Q: What does r2SCAN meta-GGA give for a Te_Sb center (site 1 of 3) in ordered InAs0.5Sb0.5 (P3m1) (1 in 9)?
A: The computed gap between filled and empty levels is 0.000 eV.

Q: What does DFT-LDA give for a Bi_Se center in SnSSe (P-3m1) (1 in 8)?
A: The computed gap between filled and empty levels is 0.000 eV.

Task: estimate the HSE06 hybrid DFT result for a neutral Ge vacancy (site 3 of 3) in a sheet of GeP (36-atom cell).
Answer: computed gap between filled and empty levels 0.617 eV

Q: What does DFT-LDA give for a neutral V_Bi center (site 6 of 6) in Bi3TeSe2 (P3m1) (36-atom cell)?
A: The computed gap between filled and empty levels is 0.000 eV.

Task: estimate the DFT (PBE) result for Sn5SiGe6 (P3m1).
Answer: computed gap between filled and empty levels 0.000 eV

Q: What does DFT-LDA give for a neutral Te vacancy (site 5 of 6) in a sheet of Bi2InSbTe6 (20-atom cell)?
A: The computed gap between filled and empty levels is 0.021 eV.

Task: estimate the RPBE result for Sn substituting for In (site 6 of 6) in In2PAs (Cm) (16.7% Sn).
Answer: computed gap between filled and empty levels 0.000 eV

Task: estimate the DFT (PBEsol) result for Al substituting for Zn in Cu2ZnGeTe4 (I-4) (1 in 5).
Answer: computed gap between filled and empty levels 0.000 eV